DFT results

Compound & Case & Functional & Remark & Peak energy of the O K-edge absorption (5th of 5 peaks) [eV] \\
\hline
amorphous InGaZnO$_{4}$ generated with a cooling rate of 270 K/ps & O atom (neighbours Zn at 1.99 Å (which has 5 O), In at 2.15 Å (6 O), In at 2.18 Å (5 O), Zn at 2.50 Å (5 O)), quenched sample no. 2, free of defects, convolved with a 1 eV broadening function, energies calibrated on the observed peak of ZnO & r2SCAN with half a core hole & such values missed their lab check; a learned potential made the glass & 544.4 \\